First-principles data

Compound & System & Theory & Remark & Lower end of the estimated range of log10 of the TiN(100) versus SiO$_2$ uptake-rate ratio at 150 °C & Lower end of the estimated range of log10 of the TiN(100) versus SiO$_2$ uptake-rate ratio at 250 °C & Lower end of the estimated range of log10 of the TiN(100) versus SiO$_2$ uptake-rate ratio at 350 °C & Upper bound on log10(r_TiN(100)/r_SiO$_2$) at 150 °C & Upper bound on log10(r_TiN(100)/r_SiO$_2$) at 250 °C & Upper bound on log10(r_TiN(100)/r_SiO$_2$) at 350 °C \\
\hline
TiN(100) (bare) versus OH-terminated a-SiO$_2$ at 4.1 per nm² & initial uptake of RuO4 after the inhibitor butylamine (100 Pa; a layer with a one-molecule gap in each cell wherever it stays), precursor at 10 Pa & transition-state theory on rev-vdW-DF2//r²SCAN+rVV10 (no better than guessing on published processes) & this method missed its lab check on sticking probabilities; first steps on ideal surfaces, not a film's selectivity; one patch of a glass that a learned potential made; the limits are for a further step that takes 1 s or no time; the slab has a lower form; this approach missed its lab check on selectivity; uptake on TiN(100) is rough & 12.2 & 10.7 & 9.6 & 24.7 & 23.1 & 21.9 \\